Computed values

Task: estimate the r2SCAN+rVV10 result for monoclinic Ba2MgCl6 (No. 14).
Answer: self-trapped hole level depth 2.51 eV, self-trapping energy of the hole polaron 0.88 eV and hole polaron migration barrier 0.198 eV

Q: What does DFT-r2SCAN give for Gd2HgO4 (P-3m1)?
A: The V/N is 16.5 Å3/atom.

Q: What does the study of doping limits (r2SCAN, against HSE06's band edges) give for ZnBeS2 (R3m)?
A: The upper limit of the Fermi level under n-type doping, measured down from the CBM is 0.89 eV.

Task: estimate the DFT-r2SCAN result for tetragonal Zr2ZnGa2 (No. 127).
Answer: net magnetic moment μ 0.00 Bohr magnetons per atom

Q: What does DFT-r2SCAN give for the (010) surface of MgTi2N3 (Pnma)?
A: The workfunction is 3.00 eV.

Task: estimate the DFT-r2SCAN result for tetragonal Mo2Pd3 (No. 139).
Answer: V/N 15.0 Å3/atom

Q: What does DFT-r2SCAN give for tetragonal Ba4Mo3O10 (No. 139)?
A: The bulk elastic modulus is 151 GPa.

Task: estimate the DFT-r2SCAN result for tetragonal ThCoSi3(101) (No. 107) (NM calculation).
Answer: E_surf 1.67 J/m^2

Q: What does DFT-r2SCAN give for triclinic Ba12Sm4Co5Al3O30 (No. 1)?
A: The shear modulus μ is 46 GPa and the Young modulus is 119 GPa.

Q: What does r2SCAN+U give for monoclinic Li4Mn2Si3O10 (No. 15)?
A: The largest local moment is 4.17 Bohr magnetons, the magnetic polarization J is 0.00 T and the energy by which FM order is favored over the best competing order is -2 meV per magnetic atom.

Task: estimate the r2SCAN+rVV10 result for orthorhombic MgCd2Se2S(100) (No. 36).
Answer: E_surf 0.47 J/m^2

Q: What does r2SCAN0 give for tetragonal SnGeF6 (No. 140) (NM calculation)?
A: The calculated bandgap is 6.08 eV.

Task: estimate the DFT-PBEsol result for hexagonal Y3SiN2 (No. 194).
Answer: V/N 17.0 Å3/atom

In the lab, MnO2 (P42/mnm) shows a formation enthalpy of -520.9 kJ/mol (pyrolusite, 298 K).
Q: What does B3LYP give for pyrolusite (manganese dioxide)?
A: The formation enthalpy is -1.83 eV per atom.

Task: estimate the DFT-r2SCAN result for an Al interstitial defect (Al_i) in triclinic Ge5Si11 (No. 1) (remark: may include the filling of a band).
Answer: binding energy of a single interstitial Al atom -3.23 eV and insertion voltage V_ins (one Al atom added) -1.08 V

Q: What does r2SCAN+rVV10 give for hexagonal Al4GeC4 (No. 186)?
A: The density ρ is 3.66 g cm⁻³, the energy above the lowest-energy combination of other phases is 114 meV/atom and the energy of cohesion is 5.61 eV per atom.